tetragonal Hf5As4 (I4/m) by r²SCAN -> E_form -0.90 eV atom⁻¹
orthorhombic Ta4IrZn3 (Pmmm) by HSE06 -> compression modulus 191 GPa
rhombohedral TlSbF6 (R-3) by PBEsol+U -> calculated energy gap 4.08 eV
C2H8ClNOGe (P-1), at 4.5 GPa by HSE06+D3 -> longest H bond length in the first coordination shell 1.502 Å, dilatation ΔV/V -23.69 %
Co2InAg3Ru4 (Amm2), on the lattice of Co2InAg3Cu4 by r²SCAN -> nearest-neighbor distance averaged over all atoms 2.608 Å, mean bond length between the Ru site and its 13 nearest neighbours 2.724 Å
hexagonal ordered Ta0.5Nb0.5Pd3 (P-6m2), (11-20)-plane biaxial strain: +1% by HSE06 -> electronic DOS in a window of about ±0.2 eV centered on the Fermi energy 0.384 states/eV per atom
Ag4Cd2SiGeSe4Te4 (C2) by HSE06 -> volume per atom 29.2 A^3/atom
trigonal TaSn3S8 (P-3m1), -1.5% biaxial strain parallel to (0001), zero out-of-plane strain by r2SCAN+D3(BJ) -> nearest-neighbor distance averaged over all atoms 2.525 Å, minimum first-shell coordination distance d_min of Ta 2.498 Å, longest Ta bond length in the first coordination shell 2.498 Å
SrZrO3 (Pnma), +1.2% uniaxial strain along [100] by r²SCAN -> elastic strain energy 1.336 meV/atom, uniaxial stress (tension positive) 2.577 GPa
rhombohedral As2S2Se (R-3m) by rev-vdW-DF2 -> calculated energy gap 0.64 eV [lab value: As2S2Se (amorphous): optical gap 1.79 eV (298 K, glass; edge at 15% transmission, 0.178 cm thick (absorption about 8 cm-1), optical transmission)]
rhombohedral PbTl2Se2O8 (R-3m) by PBEsol -> G_Hill 9.15 GPa, Young's modulus (Voigt–Reuss–Hill average) 25.30 GPa, elastic modulus C11 50.92 GPa, elastic modulus C12 39.20 GPa, elastic modulus C13 23.62 GPa
hexagonal YRu3B2 (P6/mmm) by LDA -> electronic DOS in a window of about ±0.2 eV centered on the Fermi energy 0.628 states/eV per atom
triclinic C4H4TlI3N2 (P-1), -0.75% [010] uniaxial strain by GW (G₀W₀@r2SCAN) -> calculated energy gap 3.91 eV
BiSF (P63mc) by PET-MAD-S 1.6+D3(BJ) (machine-learned potential) -> compression modulus 53 GPa
orthorhombic In4N2PSb (Amm2) by PET-MAD-S 1.6 (machine-learned potential) (remark: without LO-TO splitting) -> ω_max(Γ) 438 1/cm
MoSe2 (Pa-3) by r2SCAN+SOC -> electronic DOS in a window of about ±0.4 eV centered on the Fermi energy 0.173 states/eV per atom, max. atomic spin moment ms 2.079 μ_B, maximum magnitude of the site-projected orbital moment 0.017 μ_B